Computed values

Calculations on calcium carbide-II with PBE0@PBE yield a calculated energy band gap of 4.03 eV. In experiments on ZrC (Fm-3m), the bulk modulus is 223 GPa (rock salt, single crystal, from measured single-crystal elastic constants). Calculations on rock-salt zirconium carbide [Fm3̄m, cubic] with r2SCAN+D3(BJ)-ATM yield an incompressibility of 235 GPa. Calculations on the (001) face of Te₁₁Se [C2, monoclinic] (17.7 Å thick) with HSE06+D3(BJ) yield a calculated energy band gap of 0.00 eV. Calculations on orthorhombic yttrium nickelate with GGA-PBE yield a cell volume per atom of 10.8 Å³ per atom.